Calculated properties

crystal	system	functional	remark	surface distortion energy [eV]	distortion energy of the adsorbate, E_dist,ads [eV]	E_int between the deformed adsorbate and surface [eV]	nonlocal correlation contribution to the adsorption energy (dispersion) [eV]
3-hexyne adsorbed on amorphous SiO2 with 4.1 Si-CH3 per nm²	adsorbed as the whole molecule, 0.69 per square nanometre	r2SCAN+rVV10	one small patch, and a learned potential made the glass; at best metastable, as a reacted form is lower in r2SCAN+rVV10	0.01	0.00	-0.67	-0.41